formula, space group, system, method, result
rhombohedral Ti3Sb2(PO4)6, R3, -, r2SCAN meta-GGA, V/N 13.3 Å^3/atom
hexagonal Hg3AsS4Cl, P6_3mc, -, r2SCAN meta-GGA, normalized first moment of the occupied S 3p projected density of states about the VBM -2.54 eV; chlorine 3p occupation number per atom 5.7; normalized first moment of the occupied Cl 3p projected density of states about the VBM -1.87 eV
monoclinic Ti8CN2, C2/m, -, r2SCAN meta-GGA, titanium 3d occupation number per atom 2.8; occupied Ti 3d band center relative to the Fermi level -1.66 eV; carbon 2p occupation number per atom 3.4; occupied C 2p band center relative to the Fermi level -3.44 eV; nitrogen 2p occupation number per atom 4.2; occupied N 2p band center relative to the Fermi level -5.29 eV
orthorhombic YAg2Zn, Cmcm, -, r2SCAN meta-GGA, ⟨V_Bader⟩(Y) 16.8 Å3; ⟨V_Bader⟩(Ag) 23.1 Å3; ⟨V_Bader⟩(Zn) 18.1 Å3
cubic Am2CrGa6, Fm-3m, -, r2SCAN meta-GGA, ħω_p 2.54 eV; RMS Fermi velocity 3.48 ×10⁵ m/s; λ × ρ0 29.5 ×10⁻¹⁶ Ω m²; transport spin polarization -33 %
hexagonal Sc10Ga3As3, P-62m, -, r2SCAN meta-GGA, Fermi-level DOS projected onto Sc 3d orbitals (per eV per Sc atom) 0.61; Fermi-level DOS projected onto Ga 4s orbitals (per eV per Ga atom) 0.005; Fermi-level DOS projected onto Ga 4p orbitals (per eV per Ga atom) 0.14; Fermi-level DOS projected onto As 4s orbitals (per eV per As atom) 0.005; Fermi-level DOS projected onto As 4p orbitals (per eV per As atom) 0.041
monoclinic Rh2CuAl8, C2/m, -, r2SCAN meta-GGA, ε1 at 633 nm 0.66; ε″(633 nm) 24
Sr2IrIn3, P63/mmc, 193Ir Mössbauer spectrum, r2SCAN meta-GGA, Ir IS vs. Ir metal -0.65 mm/s
tetragonal CrGeMoO6, P4_2nm, -, HSE06 hybrid DFT, "calculated smallest direct band-gap energy Eg,dir 2.38 eV"
monoclinic SrGeRuO5, C2/c, -, r2SCAN meta-GGA, "hole effective mass at 5° from the a* axis 3.1 m₀; b-axis hole mass mh,b 4.6 m₀; mh at 5° to [001] 19 m₀"
orthorhombic RbSr2IrO5, Immm, -, r²SCAN shifted to the HSE06 gap, index of refraction along a at a wavelength of 589 nm 0.45; refractive index nb at 589 nm 2.62; refractive index along the c axis at 589 nm 2.27
orthorhombic Ba3Au4Ge4, Immm, -, r2SCAN meta-GGA, barium 5p occupation number per atom 6.0; occupied Ba 5p band center relative to the Fermi level -13.54 eV; gold 5d occupation number per atom 9.7; occupied Au 5d band center relative to the Fermi level -4.74 eV; germanium 4s occupation number per atom 1.7; occupied Ge 4s band center relative to the Fermi level -8.32 eV
β-GeS2, -, -, r²SCAN+rVV10, "hole effective mass along the a axis 1.4 m₀; b-axis hole mass mh,b 4.0 m₀; hole mass parallel to the c-axis 16 m₀"
hexagonal SrRh3Ga2, P6/mmm, -, r2SCAN meta-GGA, shear modulus 65.8 GPa; E-modulus 170 GPa; Poisson's ratio 0.29; theoretical density 8.40 g/cm³; bulk modulus B 132 GPa; AU 0.18
V2CP MAX phase, -, -, r2SCAN meta-GGA, mean net atomic charge of V from Bader analysis 1.39 e; mean net atomic charge of C from Bader analysis -1.71 e; mean net atomic charge of P from Bader analysis -1.07 e
orthorhombic AgBi2InSe5, Cmc2_1, -, r²SCAN+rVV10, mean net atomic charge of Ag from Bader analysis 0.31 e; mean net atomic charge of Bi from Bader analysis 1.10 e; mean net atomic charge of In from Bader analysis 1.21 e; mean net atomic charge of Se from Bader analysis -0.75 e